DFT results

A Ru dopant on a Se site (site 1 of 2) in ε-InSe (1 in 16) was studied in r²SCAN, where its total spin magnetic moment of the cell equals 2 Bohr magnetons and its maximum atom-resolved spin moment equals 1.780 Bohr magnetons.

Within r2SCAN+rVV10, N substituting for O (site 1 of 3) in PbSnO3 (C2/c) (1 in 24) is found to have a total spin magnetic moment of the cell of 1 Bohr magnetons and a maximum atom-resolved spin moment of 0.613 Bohr magnetons.

Within GGA-PBEsol, the neutral As vacancy (site 3 of 3) in GaAl4P2As3 (R3m, rhombohedral) (70-atom cell) (remark: doubtful) is found to have a total spin magnetic moment of the cell of 0.500 Bohr magnetons and a maximum atom-resolved spin moment of 0.040 Bohr magnetons.

A Te dopant on an I site in Cs2CaCl2I2 (I4/mmm, tetragonal) (1 in 10) was studied in GGA-PBEsol, where its total spin magnetic moment of the cell equals 1 Bohr magnetons and its maximum atom-resolved spin moment equals 0.622 Bohr magnetons.

Ti substituting for In in zinc-blende InP (F-43m) (1 in 16) was studied in GGA-PBEsol, where its total spin magnetic moment of the cell equals 0.926 Bohr magnetons and its maximum atom-resolved spin moment equals 0.638 Bohr magnetons.

Within r²SCAN, a Ti dopant on an In site in In2GeSiO7 (Cm, monoclinic) (1 in 6) is found to have a total spin magnetic moment of the cell of 0.926 Bohr magnetons and a maximum atom-resolved spin moment of 0.646 Bohr magnetons.

The neutral Ge vacancy in LaCoGe (P4/nmm, tetragonal) (24-atom cell) was studied in GGA-PBEsol (remark: doubtful), where its total spin magnetic moment of the cell equals 0.768 Bohr magnetons.

A Zn dopant on a Si site in naquite (FeSi) (1 in 16) was studied in optPBE-vdW (remark: doubtful: the moment doesn't fit the electron count, so bands are partly filled on this k-mesh), where its total spin magnetic moment of the cell equals 2.116 Bohr magnetons and its maximum atom-resolved spin moment equals 0.721 Bohr magnetons.